Computed values

compound & system & method & remark & lower bound on the uptake rate on Ru(0001) relative to that on HfO2 at 150 °C, as log10 & lower bound on the uptake rate on Ru(0001) relative to that on HfO2 at 250 °C, as log10 & lower bound on the uptake rate on Ru(0001) relative to that on HfO2 at 350 °C, as log10 & upper bound on log10 of the uptake-rate ratio, Ru(0001) to HfO2, at 150 °C & upper bound on log10 of the uptake-rate ratio, Ru(0001) to HfO2, at 250 °C & upper bound on log10 of the uptake-rate ratio, Ru(0001) to HfO2, at 350 °C \\
\hline
Ru(0001) (clean) vs. a-HfO2 (6.7 OH nm⁻²) & initial uptake of dichlorobis(cyclopentadienyl)hafnium after the inhibitor bis(dimethylamino)dimethylsilane (100 Pa; a layer with a one-molecule gap in each cell wherever it stays), gas-phase precursor at a pressure of 10 Pa & transition-state theory on rev-vdW-DF2//r2SCAN+rVV10 (no better than guessing on published processes) & this method missed its lab check on sticking probabilities; first steps on ideal surfaces, not a film's selectivity; one patch of a glass that a learned potential made; the limits are for a further step that takes 1 s or no time; this approach missed its lab check on selectivity; uptake on HfO2 is rough; uptake on Ru(0001) is rough & -1.5 & -3.9 & -5.5 & 6.3 & 4.8 & 3.7 \\